DFT results

## interphase-boundary diffusion of Co along coincidence-matched Ru(0001)/N-terminated TiN(111), 16:13 coincidence cell, rotation angle 13.9°, TiN strained by 0.3% and 0.3%
DFT-PBEsol results
remark: the same calculation in r2SCAN missed its lab check; an idealized interface
segregation energy from its most stable site in bulk Ru (negative if bound): -0.22 eV

## Ti diffusion along the (21-31) twin boundary in hcp Ru
DFT-PBEsol results
remark: the same calculation in r2SCAN missed its lab check
segregation energy from its most stable site in bulk Ru (negative if bound): -0.53 eV

## Cl diffusion along the coincidence interface of Ru(0001) with Si-terminated 3C-SiC(111), 4:3 coincidence cell, rotation angle 30°, SiC strained by 1.4% and 1.4%
DFT-r2SCAN results
remark: this method missed its lab check; an idealized interface
segregation energy from its most stable site in bulk Ru (negative if bound): -2.01 eV

## O diffusion along the coincidence interface of Ru(0001) with O-terminated α-quartz SiO2(0001), matched at 13:4 surface cells, rotated by 13.9°, SiO2 strained by -0.9% and -0.9%
DFT-r2SCAN results
remark: this method missed its lab check; an idealized interface; some host atoms leave their sites in the lowest form
segregation energy from its most stable site in bulk Ru (negative if bound): -3.42 eV